HSE06 hybrid DFT gives Mg$_2$SeS (R$\bar{3}$m) an electronic dielectric constant of 5.42, a RI of 2.33, an optical anisotropy Δn of 0.009, a normal-incidence reflectance below the band gap of 0.159 and a high-frequency polarizability α$_∞$ of 10.8 Å³ per formula unit.

r²SCAN+U+rVV10 and PBEsol+U predicts that CoBr$_2$·2H$_2$O (C2/m) has an electronic dielectric constant of 3.54, an ionic dielectric constant of 5.08, a RI of 1.88, an optical anisotropy Δn of 0.164, a normal-incidence reflectance below the band gap of 0.094 and a high-frequency polarizability α$_∞$ of 13.3 Å³ per formula unit.

HSE06 hybrid DFT predicts that NaNbS$_6$ (Cc) has an electronic dielectric constant of 5.54, a RI of 2.35, an optical anisotropy Δn of 0.463, a normal-incidence reflectance below the band gap of 0.163 and a high-frequency polarizability α$_∞$ of 24.9 Å³ per formula unit.

r2SCAN meta-GGA predicts that CaTi$_4$O$_9$ (P4/n) has an electronic dielectric constant of 4.12, an ionic dielectric constant of 6.95, a RI of 2.03, an optical anisotropy Δn of 0.034, a normal-incidence reflectance below the band gap of 0.116 and a high-frequency polarizability α$_∞$ of 20.7 Å³ per formula unit.

r²SCAN and r²SCAN+rVV10 predicts that HfSnS$_4$ (P2/m) has an electronic dielectric constant of 7.51, an ionic dielectric constant of 16.4, a RI of 2.74, an optical anisotropy Δn of 0.767, a normal-incidence reflectance below the band gap of 0.216 and a high-frequency polarizability α$_∞$ of 22.5 Å³ per formula unit.

r2SCAN meta-GGA gives barium indate (Ba$_2$In$_2$O$_5$) (I$\bar{4}$2m) an electronic dielectric constant of 4.14, an ionic dielectric constant of 12.1, a RI of 2.04, an optical anisotropy Δn of 0.032, a normal-incidence reflectance below the band gap of 0.116 and a high-frequency polarizability α$_∞$ of 19.1 Å³ per formula unit.

HSE06 hybrid DFT predicts that Ca$_2$YMoO$_6$ (P2$_1$/c) has an electronic dielectric constant of 4.36, a RI of 2.09, an optical anisotropy Δn of 0.039, a normal-incidence reflectance below the band gap of 0.124 and a high-frequency polarizability α$_∞$ of 16.3 Å³ per formula unit.

HSE06 hybrid DFT gives Ta2VO6 (P42/mnm) an electronic dielectric constant of 5.55, a RI of 2.36, an optical anisotropy Δn of 0.227, a normal-incidence reflectance below the band gap of 0.163 and a high-frequency polarizability α$_∞$ of 15.0 Å³ per formula unit.

HSE06 hybrid DFT predicts that MnO(SeO4) (C2/c) has an electronic dielectric constant of 5.43, a RI of 2.33, an optical anisotropy Δn of 0.659, a normal-incidence reflectance below the band gap of 0.160 and a high-frequency polarizability α$_∞$ of 12.0 Å³ per formula unit.

r2SCAN meta-GGA gives TeSO$_4$ (Ima2) (remark: has imaginary modes) an electronic dielectric constant of 4.07, a RI of 2.02, an optical anisotropy Δn of 0.364, a normal-incidence reflectance below the band gap of 0.114, a high-frequency polarizability α$_∞$ of 10.9 Å³ per formula unit and a highest polar LO phonon frequency of 1009 cm^-1.

HSE06 hybrid DFT gives Ca$_2$SeS (R$\bar{3}$m) an electronic dielectric constant of 4.72, a RI of 2.17, an optical anisotropy Δn of 0.004, a normal-incidence reflectance below the band gap of 0.137 and a high-frequency polarizability α$_∞$ of 13.0 Å³ per formula unit.

r²SCAN+U and HSE06 gives cobalt dititanate (CoTi$_2$O$_5$) (C2/c) an electronic dielectric constant of 5.29, an ionic dielectric constant of 23.7, a RI of 2.30, an optical anisotropy Δn of 0.091, a normal-incidence reflectance below the band gap of 0.155 and a high-frequency polarizability α$_∞$ of 12.0 Å³ per formula unit.